When Mg2RuH6 [P-3] is calculated with DFT-r2SCAN, the ρ$_{calc}$ is 2.64 g/cm^3, the decomposition energy ΔE$_{d}$ (compound minus competing phases) is 108 meV/atom and the cohesive energy is 2.93 eV per atom. We ran r2SCAN+rVV10 on orthorhombic K$_{2}$TeSe$_{2}$ [No. 36] and found that its ρ$_{calc}$ is 3.86 g/cm^3, its decomposition energy ΔE$_{d}$ (compound minus competing phases) is -47 meV/atom and its cohesive energy is 2.93 eV per atom. When orthorhombic Tc-Ir compound TcIr [No. 51] is calculated with DFT-r2SCAN, the ρ$_{calc}$ is 17.12 g/cm^3, the cohesive energy is 7.02 eV per atom and the electronic density of states at the Fermi level N(E$_{F}$) is 0.604 per eV per atom. We ran DFT-r2SCAN on tetragonal lead zirconium telluride PbZrTe [No. 129] and found that its ρ$_{calc}$ is 9.11 g/cm^3, its decomposition energy ΔE$_{d}$ (compound minus competing phases) is 97 meV/atom, its cohesive energy is 4.19 eV per atom and its electronic density of states at the Fermi level N(E$_{F}$) is 0.29 per eV per atom. We ran DFT-r2SCAN on tetragonal lithium thallium yttrium oxide Li$_{2}$TlYO$_{4}$ [No. 119] and found that its ρ$_{calc}$ is 6.42 g/cm^3, its decomposition energy ΔE$_{d}$ (compound minus competing phases) is 42 meV/atom and its cohesive energy is 4.77 eV per atom. When orthorhombic sodium platinum sulfide Na$_{2}$PtS$_{2}$ [No. 36] is calculated with r2SCAN+rVV10, the ρ$_{calc}$ is 5.16 g/cm^3, the decomposition energy ΔE$_{d}$ (compound minus competing phases) is -23 meV/atom and the cohesive energy is 3.92 eV per atom. We ran r2SCAN+rVV10 on orthorhombic K$_{2}$AsP$_{2}$ [No. 69] and found that its ρ$_{calc}$ is 2.47 g/cm^3, its decomposition energy ΔE$_{d}$ (compound minus competing phases) is 15 meV/atom and its cohesive energy is 2.94 eV per atom. When hexagonal sodium strontium phosphide NaSrP [No. 194] is calculated with r2SCAN+rVV10, the ρ$_{calc}$ is 3.16 g/cm^3 and the cohesive energy is 3.12 eV per atom.